First-principles data

compound	space group	system	theory	remark	result	observed
GaLaO<sub>4</sub>Sr	P2<sub>1</sub>2<sub>1</sub>2<sub>1</sub>	-	r²SCAN	-	formation energy per atom -3.0 eV atom⁻¹	-
CoLi<sub>4</sub>Mn<sub>3</sub>O<sub>16</sub>P<sub>4</sub>	Pm	-	r2SCAN+U, with HSE06's ε∞	-	highest Γ-point phonon frequency including LO–TO splitting 1170 1/cm; static birefringence Δn(0) 0.309	-
Al<sub>3</sub>NiRu<sub>2</sub>	Cmmm	-	r2SCAN, from the optical spectrum	-	intraband plasma frequency 5.01 eV	-
Fe<sub>3</sub>O<sub>14</sub>SbSi<sub>2</sub>Sr<sub>3</sub>	P321	-	r2SCAN+U+rVV10	-	G-modulus 33 GPa; Young's modulus E 89 GPa	-
ordered InTe<sub>0.75</sub>S<sub>0.25</sub>	P6<sub>3</sub>mc	-	G0W0 with the Wannier-Mott model (from r2SCAN)	with the binding by the Wannier-Mott model	calculated E<sub>g</sub>^opt (G0W0+BSE) 0.94 eV; lowest direct exciton energy (G0W0+BSE) 0.94 eV	-
Cu<sub>4</sub>Si<sub>3</sub>Y	P4/mmm	-	r²SCAN	-	average volume per atom 15 Å³/atom	-
AuInO<sub>2</sub>	P6<sub>3</sub>/mmc	temperature: 300, mass of: O, mass: 26.0	Boltzmann equation in the hybrid HSE06, with O's mass set to 26	-	average κ<sub>L</sub> at 300 K (HSE06 BTE, one element's mass modified) 22.28 W m-1 K-1; largest eigenvalue of the κ<sub>l</sub> tensor at 300 K (Peierls–Boltzmann equation, HSE06, mass of one species rescaled) 33.37 W m-1 K-1; smallest eigenvalue of κ<sub>lat</sub> (HSE06, phonon BTE, T = 300 K, one element's mass altered) 16.74 W m-1 K-1; lattice thermal conductivity anisotropy ratio κ<sub>max</sub>/κ<sub>min</sub> at 300 K (BTE, HSE06, one element's mass changed) 1.99; average κ<sub>L</sub> without isotope scattering at 300 K (HSE06 BTE, one element's mass modified) 22.31 W m-1 K-1; HSE06-BTE average phonon linewidth normalized by frequency at 300 K with mass substitution on one element 1.12 %	-
PPbS<sub>4</sub>Tl	Pnma	-	HSE06	-	calculated E<sub>gap</sub> 2.8 eV	-
alpha-SeSn	Pnma	-	r2SCAN, on the structure from r2SCAN+rVV10, of the electrons alone, at long wavelengths	-	index of refraction computed with r²SCAN 3.877; birefringence calculated with r²SCAN 0.259	refractive index 3.9 (orthorhombic distorted rock salt, 300 K)
LaSiTe<sub>3</sub>	P2<sub>1</sub>/c	-	HSE06	-	a-axis lattice thermal conductivity at 300 K (BTE, HSE06) 0.81 W m-1 K-1; lattice thermal conductivity κ<sub>b</sub> at 300 K from HSE06 BTE calculations 1.00 W m-1 K-1; c-axis lattice thermal conductivity at 300 K from the Boltzmann transport equation with HSE06 0.85 W m-1 K-1; mean free path above which phonons carry half of the heat at 300 K (Boltzmann transport, HSE06) 21.2 nm; Tr(κ<sub>L</sub>)/3 of the isotope-pure crystal at 300 K from the phonon Boltzmann equation with HSE06 0.87 W m-1 K-1; four-phonon scattering fraction for heat-carrying phonons at 300 K (BTE, HSE06) 7.4 %	-
Ba2La2O5	Pnma	(001) surface	r²SCAN	perhaps lowered by a distortion	surface energy per unit area 0.7 J m⁻²	-
Hf<sub>2</sub>N<sub>4</sub>Zr	Cmcm	-	r²SCAN	-	m<sub>e</sub>* 0.41 mₑ	-
2H-Se<sub>2</sub>W	-	-	r2SCAN+D4	-	ρ<sub>calc</sub> 9.08 g/cm^3; energy above the convex hull of competing phases -617 meV atom⁻¹	density 9 g/cm³ (hexagonal)
Zr2TiC3	Immm	spin-orbit: if heavy	r²SCAN	-	r2SCAN logarithmically averaged phonon energy ħω_log, with the spin-orbit coupling correction if any 38.6 meV; electron–phonon coupling constant times mean square phonon energy (r2SCAN, including any spin–orbit correction) 554 meV²	-
As<sub>2</sub>Pd<sub>2</sub>Sr	I4/mmm	-	GGA-PBEsol	-	incompressibility 93 GPa	-
chalcopyrite AgAlS<sub>2</sub>	I-42d	-	r2SCAN+rVV10	-	static dielectric constant ε<sub>0</sub> 8	-
Ag<sub>2</sub>GeTe<sub>4</sub>Zn	I-4	-	Boltzmann equation in r2SCAN+rVV10	-	coherence fraction κ<sub>C</sub>/(κ<sub>P</sub> + κ<sub>C</sub>) at 300 K from r2SCAN BTE calculations 7.18 %; κ<sub>ph</sub> anisotropy ratio (max/min, 300 K, r2SCAN-BTE) 1.05; smallest eigenvalue of the κ<sub>L</sub> tensor at 300 K (r2SCAN-BTE) 1.21 W m-1 K-1; r2SCAN BTE mode-averaged phonon linewidth normalized by frequency at 300 K 3.96 %; orientation-averaged phonon thermal conductivity at 300 K from r²SCAN Boltzmann transport calculations 1.26 W m-1 K-1	-
CdInSbTe	Pca21	(010) surface	r2SCAN+rVV10	-	VBM depth below vacuum 5.1 eV	-
Nb<sub>2</sub>O<sub>4</sub>Sr	Pbcm	-	r2SCANh	-	static dielectric constant ε<sub>0</sub> 11	-
Ga3BN4	P1	no spin	r²SCAN	-	ρ<sub>calc</sub> 5.50 g/cm^3; cohesive energy 4.86 eV atom⁻¹	-
Ca5Se4S	I-4m2	-	HSEsol	-	static dielectric constant ε<sub>0</sub> 10	-
O<sub>8</sub>SeTe<sub>3</sub>	P-1	-	r2SCAN+rVV10	-	magnetic moment per atom 0.0 μ_B/atom	-
chalcopyrite As<sub>2</sub>SiZn (110)	I-42d	-	r2SCAN+rVV10	-	VBM depth below vacuum 5.4 eV	-
Zr2CuAs	P21/m	-	Meep, on r2SCAN	-	wire-grid polarizer extinction ratio at 365 nm 32.7 dB; wire-grid polarizer transmittance at 365 nm 64 %	-